DFT results

Task: estimate the HSE06+D3(BJ) result for C14H8S6 (space group P21/c) (3 GPa) (remark: doubtful: the cell isn't fully relaxed).
Answer: theoretical direct band gap 1.851 eV and harmonic average of the effective mass of holes over crystal directions 1.666 m0

Task: estimate the r²SCAN+rVV10 result for RuO4 (space group C2/c) (-1% biaxial strain in the (001) plane).
Answer: theoretical Eg 2.5 eV

Q: What does DFT-PBEsol give for CoP4Rh3Sb4 (space group P1) (constrained to the CoRh3As4P4 lattice)?
A: The electron effective mass m* is 0.91 m0.

Task: estimate the revTPSS result for AgInO8S2 (space group C2/m).
Answer: theoretical direct band gap 2.647 eV

Q: What does optB88-vdW give for Ti2Ta2W2C3 (space group C2/m) (remark: doubtful: it includes the strain energy of another functional's geometry)?
A: The E_f is -0.6 eV/atom.

Q: What does PET-OMat-S (machine-learned potential) give for PdNi2CoIn2 (space group Cmmm)?
A: The lowest q = 0 optical phonon frequency ν_opt (minus sign if imaginary) is 46.16 cm^-1.

Task: estimate the DFT (r2SCAN) result for HgPb2Te5Zn2 (space group R3m) (constrained to the Cd2HgZn2Te5 lattice).
Answer: mean nearest-neighbour distance 2.731 Å and average of the 4 shortest interatomic distances from the Pb site 2.991 Å

Q: What does hybrid DFT (HSE06) give for KBiF6 (space group R-3)?
A: The theoretical direct band gap is 5.484 eV, the isotropic shear modulus μ (Hill approximation) is 5.10 GPa, the E_VRH is 13.40 GPa, the elastic constant C11 is 22.66 GPa, the elastic constant C12 is 11.96 GPa and the elastic constant C13 is 5.69 GPa.

Q: What does TPSS give for RuS2 (space group P63/mmc)?
A: The N(E) within ~0.2 eV of EF is 0.853 states/eV per atom.

Q: What does r²SCAN-L give for CPSc3 (space group Cmcm) (remark: doubtful: it includes the strain energy of another functional's geometry)?
A: The E_f is -1.0 eV/atom.

Q: What does PET-OMat-S (machine-learned potential) give for ZrIr (space group P4/mmm)?
A: The elastic constant C44 is 45.44 GPa, the ν (Hill average) is 0.426, the vL (polycrystal) is 4.082 km s⁻¹, the transverse sound velocity vt of the polycrystalline aggregate is 1.461 km s⁻¹ and the Debye temperature from elastic constants is 188.9 K.

Q: What does DFT (r2SCAN) give for H5Na2Sc (space group P4/mmm)?
A: The average volume per atom is 16 Å³/atom.

Task: estimate the DFT (r2SCAN) result for Ba2LuO6Ru (space group P4/mmm).
Answer: magnetization M 0.3 μ_B/atom

Q: What does DFT-PBEsol give for FePt4Zn (space group P4/mmm)?
A: The E_f is -0.3 eV/atom.

Measurements on unstrained TiO2 (anatase, I41/amd) find a hole mass of 0.8 m_e (298 K).
Q: What does DFT (r2SCAN) give for TiO2(B) (space group C2/m) (+1% uniaxial strain along [100]) (remark: doubtful)?
A: The harmonic average of the effective mass of holes over crystal directions is 3.902 m0.

Q: What does r²SCAN+SOC give for Au2ClF3 (space group C2)?
A: The N(E) within ~0.2 eV of EF is 0.234 states/eV per atom.